regular C-C bond with an additional N near the polar 4H-SiC/SiO$_2$ interface (model 4), 1.1 Å deep in 4H-SiC, interface 1, Si-face (0001) 4H-SiC/SiO$_2$
functional: DFT-HSE06
remark: one site in one model; the passivant doesn't stay bonded at the defect; the defect moves or rebonds away from this site; includes a wider rearrangement of the stack; not checked against measurements
passivation reaction energy (negative if exothermic) exchanging atoms with N2 molecules (Fermi level at mid-gap of 4H-SiC): 1.35 eV
passivation reaction energy (negative if exothermic) from NH3, releasing 3/2 H2 (Fermi level at mid-gap of 4H-SiC): 2.46 eV

a-BN (sp²), reaction B-N + H2S → B-SH + H-N of one molecule with one B-N bond, for one representative 1.46 Å B–N bond, attacked B coordinated by 3 N, leaving N by 3 B, at 121° and 129° to the breaking bond
functional: PBE0-D3(BJ) on r²SCAN+rVV10 geometries
remark: the same calculation in r2SCAN+rVV10 missed its lab check on reaction energies; the glass is a bond-switching model
reaction energy (from the free gas and the empty glass, negative if favourable): 0.26 eV

β-trisilicon tetranitride (space group P6$_3$/m, No. 176), technetium atom occupying a silicon lattice site, N↑ − N↓ equivalent to 2 μB at q = -5 and 1 μB at q = -6
functional: DFT-HSE06
remark: an unsure charge correction; such values missed their lab check
relaxation energy (charge -5, from the geometry of charge -6): 0.75 eV
Huang Rhys factor (charge -5, from the geometry of charge -6): 12
effective phonon energy (charge -5, along the -5/-6 configuration coordinate): 50 meV
relaxation energy (charge -6, from the geometry of charge -5): 0.77 eV
Huang Rhys factor (charge -6, from the geometry of charge -5): 13
effective phonon energy (charge -6, along the -5/-6 configuration coordinate): 52 meV

w-aluminium nitride, titanium atom occupying an aluminum lattice site, charge -1, spin 1, about C3v symmetry, nucleus: Al with 4 N at 1.85 to 1.92 Å, 2.93 Å from the atom with the most spin, mean of 3 alike
functional: PBEsol on HSE06 geometries
remark: the sign means little, as η is near 1
quadrupole coupling eQVzz/h of ²⁷Al: -1.38 MHz

ferroelectric Pca2_1 Hf$_{0.5}$Zr$_{0.5}$O$_2$(001) film sandwiched between N-terminated TiN(111) electrodes under short-circuit conditions, 8 cation planes thick, ordered alloy, rock-salt TiN strained to fit the film, abrupt single-domain model, polarization counted from cubic fluorite, with 1/2 O added for each outermost cation at its top interface, polarized away from the top interface, planes counted from the interface that the polarization points away from
functional: r²SCAN+rVV10
remark: not checked against measurements; an electrode reconstructed
mean cation Bader charge in cation plane 7: 2.67 e
mean cation Bader charge in cation plane 8: 2.60 e

trichromium silicide (space group Pm$\bar{3}$n, No. 223), site-exchange disorder, degree of long-range order 0.75 on a scale from 0 (random) to 1 (ordered), ferromagnetic initial guess
functional: r²SCAN on PBEsol geometries
remark: some moments ended antiparallel, which may not be the lowest order; this functional tends to overestimate metals' moments
mean size of an atom's magnetic moment: 0.09 μB
largest size of an atom's magnetic moment: 0.83 μB

Ru(0001), with a quarter layer of O in hcp hollows (2×2), C atom (bonded to 2 H, N and C; one of 2 alike) of intact adsorbed SiH3(NEt2), coverage 0.99 per nm²
functional: PBEsol ΔSCF on r²SCAN+rVV10 geometries
remark: its lab check passed, but had no case like this; at best metastable, as a reacted form is lower; the hole is probably overscreened in this small cell
core-level C 1s binding energy (from the Fermi level, calibrated to one measured line): 285.60 eV

the gas-phase protolysis InClI2 + HI → InI3 + HCl
functional: transition-state theory with Eckart tunneling on CCSD(T)//ωB97X-D3(BJ)
remark: the same calculation in ωB97M-V missed its lab check on rates; overstated, as the saddle lies below the reactants; its basis overbinds saddles with such heavy atoms, so the barrier is probably too low
log10 of the rate constant in cm³ molecule⁻¹ s⁻¹ (100 °C, high-pressure limit): -11.9
log10 of the rate constant in cm³ molecule⁻¹ s⁻¹ (200 °C, high-pressure limit): -12.3
log10 of the rate constant in cm³ molecule⁻¹ s⁻¹ (300 °C, high-pressure limit): -12.5
log10 of the rate constant in cm³ molecule⁻¹ s⁻¹ (400 °C, high-pressure limit): -12.6